Task: estimate the rev-vdW-DF2 result for a single Ga-for-Nb substitution 4.1 Å under the terminating Si plane of NbSi2(10-12).
Answer: Ga z-coordinate relative to the top atoms of the clean slab (positive towards vacuum) -4.06 angstrom, Δr(Ga) relative to the lattice site 0.30 angstrom, shortest Ga–Si distance 2.57 angstrom, shortest Ga–Nb distance 2.90 angstrom, Bader charge of the gallium atom 0.20 e and largest shift in a host atom's position 0.24 angstrom

Task: estimate the DD-RSH-CAM result for a Ge-on-Si substitution in tetragonal ZrSiO4 (No. 141) (remark: this charge state isn't settled).
Answer: shortest Ge–O separation, defect charge +1 1.69 angstrom, Ge off-site displacement, q = +1 0.21 angstrom, shortest Ge–O separation, defect charge 0 1.72 angstrom, Ge off-site displacement, q = 0 0.00 angstrom, shortest Ge–O separation, defect charge -2 1.91 angstrom and Ge off-site displacement, q = -2 0.45 angstrom

Q: What does DFT-LDA give for polar orthorhombic (Pca21) ZrO2 with Ce on 6.25% of the cation sites ((111) film at -2% biaxial strain, one quasi-random Zr30Ce2O64 cell, single domain, axis 1 the long one and 3 along the polarization as counted from fluorite) (remark: not checked against measurements)?
A: The effective d33 of a film clamped by its substrate, along the film normal is -4.00 pm/V.

Q: What does harmonic transition-state theory on rev-vdW-DF2 give for the surface dissociation step P2(ad) → 2 P(ad) on molybdenum(110) (remark: this method missed its lab check on barriers; no saddle was found on the path)?
A: The log₁₀(k_−1/s⁻¹), reverse step, per site with θ = 1 for each reacting adsorbate, T = 300 °C is 1.0.

Task: estimate the transition-state theory on ωB97M-V//r2SCAN+rVV10 result for HfCl4 adsorbed on a full inhibitor layer of (dimethylamino)trimethylsilane (bound by SiMe3(NMe2) + H* → SiC3H9* + C2H7N; 2.7 per nm²) on a-WO3 with 4.1 OH/nm² (W native oxide model) (A = 1.46 nm² per cell) (remark: not checked against measurements; one patch of a glass that a learned potential made; with estimated vibrations).
Answer: base-10 logarithm of the rate constant for desorption of the intact molecule in s⁻¹ at 150 °C 12.1 and base-10 logarithm of the rate constant for desorption of the intact molecule in s⁻¹ at 250 °C 13.0

Task: estimate the RPBE//rev-vdW-DF2 result for the dissociation of adsorbed HI into adsorbed H and I on Al/Sc-terminated Al3Sc(111) (remark: not checked against measurements).
Answer: reaction energy at infinite separation of the adsorbed species -1.68 eV

Q: What does B2GP-PLYP-D3(BJ)//ωB97X-D3(BJ) give for the gas-phase ion-pair formation e⁻ + WO(NMe2) → W(NMe2)⁺ + O⁻ + e⁻ (remark: not checked against measurements)?
A: The thermochemical reaction threshold ΔE(0 K) is 12.49 eV.

Task: estimate the GGA-PBEsol result for co-substituted orthorhombic HfO2 (space group Pbcn, No. 60) with cation-site occupancies of 6.25% Gd and 6.25% Sc and 3.12% of the O sublattice unoccupied to balance the charge (stress-free, Hf28Gd2Sc2O62 SQS supercell, one configuration) (remark: not checked against measurements).
Answer: relative energy with respect to the ferroelectric Pca2_1 phase 96.6 meV per formula unit